Computed values

- AuRhSnS₃ (#63): r2SCAN (remark: without LO-TO splitting) highest optical phonon frequency at Γ 389 1/cm
- Mn2TaS6 (C2/m): r2SCAN+rVV10 (remark: without LO-TO splitting) highest optical phonon frequency at Γ 395 1/cm